Calculations on W2MoO9 [Cmmm] with r2SCAN meta-GGA yield a hole mass (harmonic mean over directions) of 1.863 m_e. Calculations on an ultrathin sheet of Bi2Te2S with DFT (PBEsol) yield a hole mass (harmonic mean over directions) of 0.338 m_e. With DFT (PBE), we obtain for Na3AuBr4 [I4/mmm, #139] a hole mass (harmonic mean over directions) of 0.558 m_e. Calculations on anatase-type zirconium oxide (-3% biaxial strain parallel to (110)) with DFT (PBEsol) (remark: doubtful) yield a hole mass (harmonic mean over directions) of 1.676 m_e.